Q: What does optB88-vdW//r2SCAN+rVV10 give for the reaction MoCl5 → MoCl4* + Cl* at a full inhibitor layer of trimethoxy(propyl)silane (bound by Si(nPr)(OMe)3 → SiC5H13O2* + CH3O*; 1.3 per nm²) on bare TiSi₂(001) in the C54 phase (cell footprint 1.57 nm²) (remark: not checked against measurements; an unconfirmed saddle; other bonds change too; the inhibitors move aside, over an unknown barrier; the slab has a lower form)?
A: The transition-state energy (relative to the separated reactants) is -4.99 eV, the activation barrier (from the adsorbed state) is 0.05 eV and the shift of the transition-state energy by the inhibitor (inhibited less uninhibited surface, each at its best site) is 1.81 eV.

Q: What does r2SCAN+rVV10 give for the reaction SiH2(g) + Cl* → SiH2Cl* (insertion in a surface bond) at a surface Ge atom on Cl-terminated Ge(111) (cell cross-section 1.25 nm² parallel to the surface) (remark: not checked against measurements; a barrierless path may exist; other bonds change too; the products lie above the transition state; the saddle covers only part of the step)?
A: The activation barrier (from the start of the path) is 1.23 eV.

Q: What does ωB97M-V//ωB97X-D3(BJ) give for the gas-phase reaction MoOCl4 + SiF(OSiH3)3 → Mo(OSi(OSiH3)3)Cl4F (second reactant: a molecular model of a fluoride; surface modeled: silica)?
A: The Eckart tunneling factor at the highest transition state (100 °C) is 1, the Eckart tunneling factor at the highest transition state (200 °C) is 1, the Eckart tunneling factor at the highest transition state (300 °C) is 1 and the Eckart tunneling factor at the highest transition state (400 °C) is 1.

Task: estimate the r2SCAN on HSE06 geometries result for a N dopant on an O site paired with an As dopant on a Si site (NO–AsSi) in quartz (SiO₂) (space group P3₂21) (charge -1, spin 1/2, about C1 symmetry, nucleus: O with 1 Si at 1.60 Å and 1 As at 1.95 Å, 1.95 Å from the atom with the most spin) (remark: this charge is never the stable one).
Answer: net spin on the atom (in its Voronoi cell) 0.230 electrons

Q: What does DFT (r2SCAN) give for a freestanding [100]-oriented nanowire, 0.46 nm in diameter, of Mo₂N (space group I4₁/amd) (wire stoichiometry Mo₄N₂, 6 atoms in the 1D unit cell) (remark: magnetic here, unlike the bulk, perhaps spuriously; another spin state competes)?
A: The density of states at the Fermi level is 0.500 states/(eV atom).

Q: What does PBEsol ΔSCF on r2SCAN+rVV10 geometries give for an O atom (in AlClHO; bonded to H and Al, and to Zn of the surface) of the adsorbed product of the step O-AlCl2* + H2O → O-AlCl(OH)* + HCl (earlier: AlCl3 monomer binds at O-H and loses Cl as HCl) on amorphous InGaZnO₄ with a surface OH density of 6.9 nm⁻² (θ = 0.86 nm⁻²) (remark: not checked against measurements; one small patch, and a learned potential made the glass; the surface is metastable, as it has a lower form; the product may have lower forms)?
A: The core-level O 1s binding-energy shift (relative to O bonded to 2 H in gaseous H2O) is -3.28 eV.

Task: estimate the B2GP-PLYP-D3(BJ)//ωB97X-D3(BJ) result for Ir–O bond cleavage on electron attachment to gas-phase IrO giving O⁻ and neutral Ir (remark: not checked against measurements; includes a large, rough spin-orbit shift; a ground state's spin is unsure).
Answer: thermochemical threshold energy at 0 K 3.42 eV

Task: estimate the HSE06-D3(BJ)//r2SCAN+rVV10 result for the reaction Y(CH3)2* + F* + Al(CH3)3(g) → Y(CH3)3* + AlF(CH3)2(g) at a top Y atom (originally bonded to 8 F) on YF3(010) (1.66 nm² cell) (remark: not checked against measurements).
Answer: reaction energy of the ligand's uptake 1.61 eV